First-principles data

(0001) surface of β-Si₃N₄ with NH₂ and NH coverages of 6.0 and 6.0 nm⁻², N atom (in C9H17HfN2; bonded to 2 C and Hf; accepting an H bond from N; one of 2 alike) of the adsorbed product of the step N-H* + HfCp(NMe2)3 → N-Hf(C5H5)(NMe2)2* + HNMe2, adsorbed at a surface density of 0.67 × 10¹⁴ per cm² by HSE06 ΔSCF on r²SCAN+rVV10 geometries (remark: not checked against measurements; the product may have lower forms) => core-level N 1s binding-energy shift (relative to N bonded to 2 C and Hf in gaseous HfCp(NMe2)3) -0.96 eV